Calculated properties

| compound | case | functional | remark | result |
|---|---|---|---|---|
| the gas-phase dissociative ionization e⁻ + WH2Cl3 → WH2Cl2⁺ + Cl + 2 e⁻ | - | ωB97M-V//ωB97X-D3(BJ) | not checked against measurements; a structure keeps a stray imaginary mode | thermodynamic threshold (T = 0 K) 11.72 eV |
| α-cristobalite SiO2(101) slab with single (Q3) silanols at a coverage of 4.9 nm⁻² | surface O atom (bonded to H and Si, and to Hf of the adsorbate; level with the adsorbate-free surface's top heavy atom) beside the adsorbed product of the step O-HfCl3* + HCOOH → O-HfCl2(O2CH)* + HCl (earlier: HfCl4 binds at O-H and loses Cl as HCl), adsorbed at an areal density of 0.61/nm² | r2SCAN+rVV10 | the product may have lower forms | length of the O–H bond 0.97 Å; length of the O–Si bond 1.68 Å; d(O–Hf_ads) 2.36 Å |
| Au(C6H5N3)(OH)(H2O)2²⁺ (aq) | square planar, singlet, ligand bound by 1 ring N, protonated at ring N; ligand, in any protonation state: benzotriazole | ωB97M-V/SMD//B3LYP-D4 with no outer waters | - | orbital energy of the HOMO -9.680 eV; orbital energy of the possibly diffuse LUMO -1.833 eV; implicit-solvent free energy of solvation -864.8 kJ/mol; magnitude of the dipole moment with the center of mass as origin 8.29 D |
| the reaction CCHCHCHC* + O* → CCHCCHC* + OH* on Ru(0001) | - | harmonic transition-state theory on optB88-vdW//rev-vdW-DF2 | the same calculation in rev-vdW-DF2 missed its lab check on barriers; the barrier may be too low, as DFT didn't follow the whole path | log10 of the forward reaction rate per site in s⁻¹ at unit coverages and 200 °C -12.7; log10 of the forward reaction rate per site in s⁻¹ at unit coverages and 300 °C -8.1; log10 of the forward reaction rate per site in s⁻¹ at unit coverages and 400 °C -5.0; log10(k_rev/s⁻¹) at 300 °C, per site at unit coverages 2.9 |